Computed values

| Formula | System | Method | Remark | Result |
|---|---|---|---|---|
| a-HfO2 substrate with 6.7 OH per nm² after the Ru(DMBD)(CO)3 precursor has reacted to give surface-bound Ru(DMBD)(CO)2 and free CO | reaction Ru(dmbd)(CO)2* + H2 → RuH(CO)2(dmbd·H)*, 1.19 nm² periodic slab, gas held at 10 Pa | transition-state theory on ωB97M-V//r²SCAN+rVV10 | not checked against measurements; one patch of a glass that a learned potential made; the precursor's own reaction is doubtful | log10 of the rate constant of the reaction from the adsorbed state in s⁻¹ (250 °C) -6.9 |
| clean (100)-oriented TiN surface | Mo(CO)6 adsorbed on a full inhibitor layer of acetylacetone (enol) (bound by Hacac → C5H7O2* + ½ H2; 3.4 per nm²), 1.78 nm² periodic slab, gas held at 10 Pa | transition-state theory on rev-vdW-DF2//r²SCAN+rVV10 | not checked against measurements; its electronic state is in doubt; with estimated vibrations | log10 of the equilibrium fractional coverage by the intact molecule, ignoring reactions (250 °C) -10.3 |